{"formula": "BaPd2Al2", "sg": "I4/mmm", "xc": "r2SCAN meta-GGA", "average volume per atom [A^3/atom]": 22}
{"formula": "AgAu2NpSe6", "sg": "C2/m", "xc": "r2SCAN+rVV10", "density [g/cc]": 7.95, "E_hull (compound itself excluded from the hull) [meV/atom]": 54, "cohesive energy Ec [eV atom⁻¹]": 3.70, "Fermi-level density of states [per eV per atom]": 0.10}
{"formula": "BaZnO", "sg": "P4/nmm", "case": "no spin", "xc": "r2SCAN meta-GGA", "calculated band gap [eV]": 0.0}
{"formula": "Li6SbOF(111) surface", "sg": "F-43m", "xc": "r2SCAN+rVV10", "remark": "may be polar", "surface energy γ [J m-2]": 0.5}
{"formula": "BaSr3Ag4Bi4(310) surface", "sg": "P2/m", "xc": "r2SCAN+rVV10", "surface energy γ [J m-2]": 0.8}
{"formula": "vanadium(IV) telluride", "sg": "P-3m1", "case": "element: Fe", "xc": "the filling of voids (a learned potential's choice of filling)", "iron atoms accommodated per host formula unit": 2}
{"formula": "CoRh3O6", "sg": "Pc", "xc": "r2SCAN+U", "ΔHf [eV atom⁻¹]": -1.0}
{"formula": "NiPtS2", "sg": "P4_2/mmc", "xc": "r2SCAN+rVV10", "maximum on-site magnetic moment [Bohr magnetons]": 0.71, "saturation magnetization [T]": 0.00, "absolute spin polarisation at the Fermi level [%]": 0.00, "energy change from FM to the most stable non-FM ordering [meV per magnetic atom]": -28}
{"formula": "HfMo3O6", "sg": "P-1", "case": "no spin", "xc": "r2SCAN meta-GGA", "density [g/cc]": 7.05, "cohesive energy Ec [eV atom⁻¹]": 6.29}
{"formula": "Ni(BF4)F2", "sg": "P-1", "xc": "r2SCAN+U", "remark": "the magnetic order is undecided", "maximum on-site magnetic moment [Bohr magnetons]": 1.05, "saturation magnetization [T]": 0.12, "energy change from FM to the most stable non-FM ordering [meV per magnetic atom]": 0.0}
{"formula": "Li2Si2O5·10H2O", "sg": "Cc", "xc": "HSE06 hybrid DFT", "calculated band gap [eV]": 4.0}
{"formula": "SbB2O3(CO3)", "sg": "P63/mmc", "xc": "r2SCAN+rVV10", "ΔHf [eV atom⁻¹]": -1.7}
{"formula": "GaSn4Sb(10-11) surface", "sg": "P6_3mc", "xc": "r2SCAN+rVV10", "surface energy γ [J m-2]": 0.7}
{"formula": "Mn3SnB", "sg": "Pm-3m", "xc": "r2SCAN meta-GGA", "maximum on-site magnetic moment [Bohr magnetons]": 3.22, "saturation magnetization [T]": 1.65, "absolute spin polarisation at the Fermi level [%]": 24, "energy change from FM to the most stable non-FM ordering [meV per magnetic atom]": 71}
{"formula": "Co2ZrSe3", "sg": "P2_1/m", "xc": "r2SCAN+rVV10", "remark": "the magnetic order is undecided", "magnetic moment [μB per atom]": 0.6}
{"formula": "SbBSeS3", "sg": "P2_1/c", "xc": "r2SCAN meta-GGA", "magnetic moment [μB per atom]": 0.0}